Simulation summary

1. Pnma YCrO3(001) on P-43m Cu3TaS4(110): r²SCAN+rVV10 work of separation 1.34 J/m², shortest distance across 1.90 Å, interface dipole -0.433 eV
2. trigonal BaMg2As2(0001)/α-CaF2(111) interface: r²SCAN+rVV10 work of separation 0.499 J/m², shortest distance across 2.04 Å, interface dipole 0.836 eV
3. Ru(0001) on ThO2(111) (fluorite structure): r²SCAN+rVV10 with HSE06 band edges electron barrier 2.38 eV
4. cubic LaRu2(100)/cubic CaO(100) interface: r²SCAN+rVV10 (remark: this method failed a lab check: work of separation) work of separation 1.14 J/m²
5. rhombohedral ZnTiO3(0001)/hexagonal CdSe(0001)B heterointerface, coincidence cell 2: r²SCAN+rVV10 with HSE06 band edges valence offset (film less substrate) -1.38 eV, conduction offset (film less substrate) 1.92 eV
6. rhombohedral NaInS2(10-14)/orthorhombic MoO3(100) heterointerface: r²SCAN+rVV10 with HSE06 band edges valence offset (film less substrate) 2.66 eV, conduction offset (film less substrate) 2.26 eV
7. B1 HoS(100)/tetragonal WO3(001) interface: r²SCAN+rVV10 (remark: this method failed a lab check: work of separation) work of separation 1.87 J/m²
8. monolayer MoTe2 on In(101): r²SCAN+rVV10 unrelaxed work of separation 0.433 J/m², spacing 3.40 Å, work function of the contact 3.92 eV, change of vacuum level on adding the sheet 0.152 eV
9. CaFI on CdI2: r²SCAN+rVV10 binding energy 9.08 meV/Å², spacing 3.88 Å, interface dipole -0.00903 eV
10. cubic Nb3Sn(111)/trigonal Tm2O2S(0001) interface: r²SCAN+rVV10 shortest distance across 2.09 Å, interface dipole 0.503 eV
11. hexagonal Zn(0001)/monoclinic La2SiO5(010) interface: r²SCAN+rVV10 (remark: this method failed a lab check: work of separation) work of separation 0.682 J/m²
12. Ge/Ge0.125Si0.875 (substrate: Si0.03Ge0.97(001)): HSE06 + SOC electron barrier from the first layer into the second -0.670 eV, hole barrier from the first layer into the second 0.468 eV, calculated first layer's gap 0.715 eV, calculated second layer's gap 0.513 eV
13. bct In(110)/monoclinic NbAs2(20-1) interface, coincidence cell 3: r²SCAN+rVV10 work of separation 1.53 J/m², shortest distance across 2.79 Å, contact potential -0.909 eV
14. Im-3m Nb(110) on P-6c2 BaTiSi3O9(0001): r²SCAN+rVV10 (remark: this method failed a lab check: work of separation) work of separation 2.25 J/m²
15. zircon-type TbAsO4(110)/tetragonal SnO2(100) interface, coincidence cell 2: r²SCAN+rVV10 work of separation 1.84 J/m², shortest distance across 2.11 Å, interface dipole -0.582 eV
16. LaCuOSe in P4/nmm: an optimally tuned hybrid (PBE-based, with a spin-orbit correction) calculated excess of the least direct gap over the band gap, by the optimally tuned hybrid 0.00 eV
17. NaCl-type InTe(111)/rhombohedral B13C2(0001) interface: r²SCAN+rVV10 work of separation 1.87 J/m², shortest distance across 2.24 Å, contact potential -1.01 eV
18. GaN/Ga0.875In0.125N (substrate: GaN(10−10)): HSE06 + SOC electron barrier from the first layer into the second -0.308 eV, calculated first layer's gap 3.22 eV, calculated second layer's gap 2.77 eV
19. B35 CoSn(10-10)/tetragonal AgGaS2(110) interface: r²SCAN+rVV10 shortest distance across 2.21 Å, interface dipole -0.566 eV
20. hexagonal AuSn(10-11)/rhombohedral KNdTe2(10-14) contact: r²SCAN+rVV10 with HSE06 band edges (remark: this method failed a lab check: a barrier's change between two metals on one substrate; 4f levels left out) electron barrier 0.591 eV, hole barrier 0.998 eV
21. monoclinic Hf2Te(100)/fcc Cu(100) interface, coincidence cell 3: r²SCAN+rVV10 work of separation 2.31 J/m², shortest distance across 2.56 Å, contact potential -0.590 eV
22. Ti2AlC on an AlGaSb2(110) substrate: r²SCAN with HSE06 band edges (remark: this method failed a lab check: a barrier's change between two contacts on one III–V crystal; this method failed a lab check: a barrier's change between two nitrides or other such compounds on Si or Ge) electron barrier 0.212 eV, hole barrier 0.636 eV
23. bct In(101)/TiSi2(010) (Fddd) interface, coincidence cell 4: r²SCAN+rVV10 work of separation 1.61 J/m², shortest distance across 2.70 Å, contact potential -0.403 eV
24. orthorhombic Cu3Ge(100)/face-centered cubic Pb(110) interface, coincidence cell 2: r²SCAN+rVV10 work of separation 1.23 J/m², shortest distance across 2.64 Å, contact potential 1.07 eV